First-principles data

## pristine W(110), reaction Hf(NEtMe)4 → C12H31HfN4* + H* (by C-H scission; Hf(NEtMe)4 = tetrakis(ethylmethylamido)hafnium) at a full inhibitor layer of (dimethylamino)trimethylsilane (bound by SiMe3(NMe2) → SiC5H14N* + ½ H2; 2.0 per nm²), less one molecule per cell,, A = 1.48 nm² per cell
r2SCAN+rVV10 results
net Bader charge of the reacting W atom at the TS: 0.16 e
net Bader charge of the reacting C atom at the TS: 0.13 e
net Bader charge of the reacting H atom at the TS: -0.20 e